First-principles data

Within PBEsol with HSE06's edges, intermetallic Ca4Tl3Sn (P4/mmm) (partner: GaN(10-10)) is found to have a Schottky barrier EC − EF at the junction with GaN(10−10) (PBEsol + HSE06 band edges) of 1.30 eV and a hole Schottky barrier ΦBp at the interface with GaN(10−10) from PBEsol using HSE06 band edges of 1.90 eV.